DFT results

## C-type Y2O3, O interstitial (O(i)), C1 geometry, q = +2
r²SCAN results
interatomic distance d_O–O from the defect O, averaged over 2 adjacent O atoms: 1.469 Å
total spin magnetic moment: 0 μ_B